ScCo3Al2 (P-3m1) | DFT (r2SCAN) | E_form: -0.44 eV per atom
trigonal TlNiCoCl6 (P312) | hybrid DFT (HSE06) | theoretical band-gap energy: 2.49 eV
C8H6ClI (P1) | r²SCAN+rVV10 | V/N: 12.5 A^3/atom
CaIr3Ga2 (P6/mmm) | DFT (r2SCAN) | density of states at the Fermi level with spin-orbit coupling: 0.73 per eV per atom
orthorhombic K2TlCdCl5 (Immm) | r²SCAN+rVV10 | Bader volume averaged over K sites: 21.4 Å^3 | Bader volume averaged over Tl sites: 35.6 Å^3 | Bader volume averaged over Cd sites: 14.9 Å^3 | Bader volume averaged over Cl sites: 32.9 Å^3
C15H20Cl2SiZr (P-1) | r²SCAN+rVV10 | m_e* at 23° from a: 16 m_e | effective electron mass at 16° to the [1−1−1] direction: 30 m_e | effective electron mass at 17° to the [01−1] direction: 35 m_e
tetragonal Cs2RbCa2Cl7 (I4/mmm) | r²SCAN+rVV10 | magnitude of the Rb quadrupole coupling constant: 1.52 MHz | max. NQR freq. (Rb): 0.759 MHz | principal component of the electric field gradient at the calcium site: -0.36 ×10²¹ V/m² | calcium electric field gradient (EFG) asymmetry parameter: 0.00 | magnitude of the Ca quadrupole coupling constant: 0.357 MHz | max. NQR freq. (Ca): 0.076 MHz
NbCu2Zn3 (P4/mmm) | DFT (r2SCAN) | E_form: -0.12 eV per atom